Simulation summary

1. Lu2Cu2SrPbSe6 (Amm2): r2SCAN E_f -1.45 eV per atom
2. CaFe3O4 (Pm-3m): rSCAN (remark: doubtful: it includes the strain energy of another functional's geometry) E_f -1.65 eV per atom